Simulation summary

According to DFT-LDA, L12 TaRh3 (space group Pm-3m) (+1.2% uniaxial strain along [001]) has a lowest ω_opt(Γ) (< 0 if imaginary) of 127.6 cm^-1.